Calculations on an O atom (bonded to 2 In and 2 Zn; 3.93 Å from the defect) at an O vacancy with one H 2.6 Å away (charge -1; as H on metal; the missing O was bonded to 2 In and 2 Zn; the metals nearest to the vacant site are In at 1.6 Å, In at 1.9 Å, Zn at 2.6 Å, Zn at 2.7 Å and Zn at 2.9 Å) in a-InGaZnO (In:Ga:Zn = 5:1:6) with r²SCAN (remark: such values missed their lab check; a learned potential made the glass; it may ionize in a larger cell; metals trap two of the electrons, and in HSE06 such forms are almost never as stable as charge +1) yield a ¹⁷O quadrupole coupling C_Q (eQV_zz/h) of -2.95 MHz and a η (EFG) of 0.70.